Calculated properties

Sr3Mg2As4 (C2/m) by r2SCAN+SOC → formation energy from the elements -1.18 eV/atom
Ta2NbSi2 (P4/mbm) by PET-OMAD-S (machine-learned potential) → formation energy from the elements -0.67 eV/atom
Cs2NaScH6 (Fm-3m) by r2SCAN+D3(BJ) → formation energy from the elements -0.41 eV/atom
Ba2HfPtO6 (Fm-3m) by MACE-MPA-0 (machine-learned potential) → formation energy from the elements -2.58 eV/atom
BaAu3Si (Pm-3m) by PBEsol → formation energy from the elements -0.47 eV/atom
AgLaSn (P4/nmm) by r2SCAN-L (remark: doubtful: it includes the strain energy of another functional's geometry) → formation energy from the elements -0.64 eV/atom
Pt6AuBi (Fm-3m) by SCAN+rVV10 → formation energy from the elements 0.08 eV/atom
Ga3Pt2 (P-3m1) by PET-MAD-S 1.6 (machine-learned potential) → formation energy from the elements -0.65 eV/atom
In2Al2NAs3 (P-4m2) by r²SCAN → formation energy from the elements -0.33 eV/atom
FeMg2 (Cmcm) by LDA (remark: doubtful: it includes the strain energy of another functional's geometry) → formation energy from the elements 0.27 eV/atom
Li6YLuAs4 (C2/m) by N12 → formation energy from the elements -0.83 eV/atom
Sr2CaLaIr (P4/mmm) by HSE06 → formation energy from the elements -0.23 eV/atom